With DFT-PBEsol, we obtain for hexagonal ZnO (zinc monoxide) (P6$_3$mc, no. 186) (WZ, (11$\bar{2}$2)[11$\bar{2}$$\bar{3}$] shear loading, other σ$_{ij}$ = 0) a true shear stress τ at γ = 1.4% of 0.64 GPa, a true shear stress τ at γ = 3.5% of 1.60 GPa, a true shear stress τ at γ = 7% of 3.15 GPa, a true shear stress τ at γ = 10.5% of 4.52 GPa, a true shear stress τ at γ = 14% of 5.52 GPa and a true shear stress τ at γ = 16.4% of 5.82 GPa. Calculations on a Si dangling bond (backed by three Si, a model of the Pb1 centre) near the interface of Si(001) surface covered with SiO$_2$ (0.6 Å into the Si from interface 2, total charge 0, reaction: Si-H + H2O → Si-OH + H2) with r2SCAN+rVV10 (remark: one path at one site in one model; the products have a lower arrangement; not checked against measurements) yield an energy of the final state with respect to the neutral passivated site alone and a free H$_2$O molecule of -0.27 eV. Calculations on Al-site Mn at the (110) generalized stacking fault, at the energy maximum along the [001] slip path, in cubic RuAl (ruthenium monoaluminide) (Pm$\bar{3}$m, no. 221) with DFT (r2SCAN) (remark: this method probably overstates the magnetism) yield a local magnetic moment on Mn in the site adjacent to the fault plane of 3.27 μ_B and a local magnetic moment on Mn in the bulk-like region away from the fault of 2.96 μ_B. Calculations on the first intermediate in the aqueous cleavage of the Si-O bond of SiF3-OB(OH)3⁻ (a cluster model of borosilicate glass) by acid hydrolysis with H3O⁺ (3 further explicit waters, etchant at 1 mol/L, associative path; at this point: adduct) with ωB97M-V/SMD//B3LYP-D4 yield a Wiberg bond index of the Si–O bond to the leaving group of 0.75, an intrinsic atomic orbital partial charge on the central silicon atom of 2.03 e and a leaving O atom charge (IAO) of -0.90 e. With r2SCAN on HSE06 geometries, we obtain for a pair made of a Cu interstitial defect and a B atom occupying a Si lattice site in alpha-quartz silicon(IV) oxide (P3$_2$21, no. 154) (charge -1, spin 1/2, about C2 symmetry, nucleus: O with 2 Si at 1.60 to 1.71 Å, 2.57 Å from the atom with the most spin, mean of 2 alike) (remark: this charge is never the stable one; in a test radical the isotropic part was over 25% off the all-electron value) an a$_{iso}$(¹⁷O) of -117 MHz and a ¹⁷O anisotropic HFCC A$_{aniso}$ (A∥ = A$_{iso}$ + 2A_aniso) of -24.5 MHz. With LAK on r2SCAN geometries, we obtain for an In atom (bonded to 5 O; 3.21 Å from the defect) at an O vacancy holding one H (charge +1; as H on metal; the missing O was bonded to 2 In and 1 Ga; nearest metals In at 2.0 Å, Ga at 2.0 Å, In at 2.1 Å, Ga at 3.0 Å and In at 3.5 Å) in low-density amorphous structure of InGaZnO$_4$ at 5.24 grams per cubic centimetre (remark: such values missed their lab check, which had only other elements; a learned potential made the glass) a ¹¹⁵In nuclear quadrupole coupling constant (C_Q) of 219 MHz. Calculations on an ordered monolayer of the phosphonic acid C6H7O3P (R-PO(OH)2 → RPO3* + H2, R = phenyl) on bare (110)-oriented molybdenum surface (1-molecule cell, 3.58 molecules/nm²) with r2SCAN+rVV10 on rev-vdW-DF2 geometries (remark: not checked against measurements) yield a ΔE$_{rxn}$ per molecule (vs uncoated surface + gas, negative if favourable) of -3.86 eV and a substrate work function before coating of 4.76 eV. Calculations on interstitial Ir in zinc-blende GaAs (F-43m) (net spin 1 μB at charge +2 and 2 μB at charge +1) with hybrid DFT (HSE06) (remark: the spin is unsure; from an extrapolated curve; such barriers missed their lab check, and real ones can be far lower) yield a classical barrier to hole trapping by the defect in charge state +1, from configuration-coordinate curves of 0.01 eV.